Computed values

1. tetragonal Mn₆Ru₂C (I4/mmm): DFT (r2SCAN) mass density 7.68 g/cm³, energy relative to competing phases -31 meV per atom, atomisation energy per atom 4.56 eV atom⁻¹, total DOS at the Fermi energy 0.35 per eV per atom
2. cubic TiW₃Fe₄ (Im3̄m): DFT (r2SCAN) mass density 12.58 g/cm³, energy relative to competing phases 225 meV per atom, atomisation energy per atom 5.76 eV atom⁻¹, total DOS at the Fermi energy 1.09 per eV per atom
3. monoclinic BNO₄ (P2₁/c): r²SCAN+rVV10 mass density 2.08 g/cm³, energy relative to competing phases 35 meV per atom, atomisation energy per atom 4.91 eV atom⁻¹
4. hexagonal CsCoBr₃ (P6₃/mmc): r²SCAN+rVV10 mass density 4.75 g/cm³, energy relative to competing phases -6 meV per atom
5. orthorhombic PbFe₂TeO₆ (Cmc2₁): r²SCAN+U mass density 6.72 g/cm³, energy relative to competing phases 45 meV per atom
6. trigonal CrZr₂AsSe₄ (P3m1): r²SCAN+rVV10 mass density 5.61 g/cm³, energy relative to competing phases 28 meV per atom, atomisation energy per atom 4.95 eV atom⁻¹, total DOS at the Fermi energy 0.16 per eV per atom
7. monoclinic Ca₂W₃Si₄ (P2₁/c): DFT (r2SCAN) mass density 8.24 g/cm³, atomisation energy per atom 5.50 eV atom⁻¹, total DOS at the Fermi energy 0.234 per eV per atom
8. Co2Sc2Se5 (I4/mmm): r²SCAN+rVV10 mass density 5.65 g/cm³, energy relative to competing phases 329 meV per atom, atomisation energy per atom 4.45 eV atom⁻¹, total DOS at the Fermi energy 0.29 per eV per atom
9. orthorhombic TaNb₇Mn₁₆Sn₈ (Pmm2): DFT (r2SCAN) mass density 8.13 g/cm³, energy relative to competing phases 4 meV per atom, atomisation energy per atom 4.20 eV atom⁻¹, total DOS at the Fermi energy 0.72 per eV per atom
10. rhombohedral Lu₂In₃P₅ (R3m): r²SCAN+rVV10 mass density 5.90 g/cm³, energy relative to competing phases 156 meV per atom, atomisation energy per atom 4.26 eV atom⁻¹
11. orthorhombic GeSi₂O₂ (P222₁), nonmagnetic calculation: DFT (r2SCAN) mass density 3.22 g/cm³, atomisation energy per atom 5.54 eV atom⁻¹
12. WZ AlAs: r²SCAN+rVV10 mass density 3.72 g/cm³, atomisation energy per atom 4.00 eV atom⁻¹; vs lab value: AlAs (F-43m): cohesive energy 3.78 eV per atom (bulk 3D crystal); AlAs (cubic, F-43m): density 3.76 g/cm³ (300 K)
13. Ta3Mo3C (P4/mmm): DFT (r2SCAN) mass density 13.12 g/cm³, energy relative to competing phases 120 meV per atom, atomisation energy per atom 7.17 eV atom⁻¹, total DOS at the Fermi energy 0.38 per eV per atom
14. monoclinic GeSb₂Se₆ (P2), nonmagnetic calculation: r²SCAN+rVV10 mass density 5.35 g/cm³, atomisation energy per atom 3.09 eV atom⁻¹
15. trigonal Ta₂PtSn₃ (P3̄m1): DFT (r2SCAN) mass density 10.30 g/cm³, energy relative to competing phases 89 meV per atom, atomisation energy per atom 5.43 eV atom⁻¹, total DOS at the Fermi energy 0.35 per eV per atom
16. CrIr (Pmma): DFT (r2SCAN) mass density 15.08 g/cm³, atomisation energy per atom 5.56 eV atom⁻¹, total DOS at the Fermi energy 0.526 per eV per atom
17. rhombohedral CoRhO₃ (R3c): DFT (r2SCAN) mass density 7.33 g/cm³, energy relative to competing phases 47 meV per atom, atomisation energy per atom 4.79 eV atom⁻¹
18. cubic InGa₇As₈ (F4̄3m): hybrid DFT (HSE06) mass density 5.28 g/cm³, energy relative to competing phases 13 meV per atom
19. HgWI6 (P42/mcm): r²SCAN+rVV10 mass density 5.33 g/cm³, energy relative to competing phases 120 meV per atom, atomisation energy per atom 2.32 eV atom⁻¹
20. La2NiCuAl6 (I41md): DFT (r2SCAN) mass density 4.80 g/cm³, atomisation energy per atom 4.34 eV atom⁻¹, total DOS at the Fermi energy 0.386 per eV per atom
21. monoclinic Hf₃O₄ (P2₁): DFT (r2SCAN) mass density 10.84 g/cm³, energy relative to competing phases 59 meV per atom, atomisation energy per atom 7.56 eV atom⁻¹, total DOS at the Fermi energy 0.09 per eV per atom
22. trigonal Zr(CO₃)₂ (P31c): r²SCAN+rVV10 mass density 2.89 g/cm³, atomisation energy per atom 6.44 eV atom⁻¹
23. ThMn2Ni3 (Cmmm): DFT (r2SCAN) mass density 9.41 g/cm³, energy relative to competing phases 25 meV per atom, atomisation energy per atom 4.69 eV atom⁻¹, total DOS at the Fermi energy 0.55 per eV per atom
24. orthorhombic FeAl₂Ge (Immm): DFT (r2SCAN) mass density 4.60 g/cm³, atomisation energy per atom 3.96 eV atom⁻¹, total DOS at the Fermi energy 0.384 per eV per atom
25. orthorhombic MnFeN (Pmn2₁): DFT (r2SCAN) mass density 6.60 g/cm³, energy relative to competing phases 129 meV per atom, atomisation energy per atom 4.49 eV atom⁻¹, total DOS at the Fermi energy 0.17 per eV per atom
26. tetragonal Zn₃N₂ (P4₂/nmc), nonmagnetic calculation: DFT (r2SCAN) mass density 6.40 g/cm³, atomisation energy per atom 2.83 eV atom⁻¹; vs lab value: Zn3N2 (cubic D5_3 type, Ia-3): density 6.22 g/cm³
27. orthorhombic V₃Sb₄ (Fmmm): r²SCAN+rVV10 mass density 6.73 g/cm³, atomisation energy per atom 3.87 eV atom⁻¹, total DOS at the Fermi energy 0.485 per eV per atom
28. triclinic BaAu₂NbS₄ (P1): DFT (r2SCAN) mass density 6.46 g/cm³, energy relative to competing phases 44 meV per atom, atomisation energy per atom 4.50 eV atom⁻¹, total DOS at the Fermi energy 0.12 per eV per atom
29. KTiCd5 (P-1): DFT (r2SCAN) mass density 6.14 g/cm³, energy relative to competing phases 46 meV per atom, atomisation energy per atom 1.62 eV atom⁻¹, total DOS at the Fermi energy 0.50 per eV per atom
30. triclinic Rh₂Si₂Se (P1̄): r²SCAN+rVV10 mass density 6.47 g/cm³, energy relative to competing phases 82 meV per atom, atomisation energy per atom 5.46 eV atom⁻¹, total DOS at the Fermi energy 0.25 per eV per atom
31. orthorhombic Sr₂MoOS₃ (Pnma): DFT (r2SCAN) mass density 3.91 g/cm³, energy relative to competing phases 277 meV per atom, atomisation energy per atom 4.80 eV atom⁻¹
32. MnGe (P213): DFT (r2SCAN) mass density 7.40 g/cm³, atomisation energy per atom 3.62 eV atom⁻¹, total DOS at the Fermi energy 0.409 per eV per atom